Al1 Fe1 O6 Sr2 in Fm-3m by DFT-HSE06 (remark: not the ground state; doubtful: the cell and its end members may not have kept one structure) → energy of mixing from SrFeO3 and SrAlO3 in the Pm-3m structure -44.94 meV/atom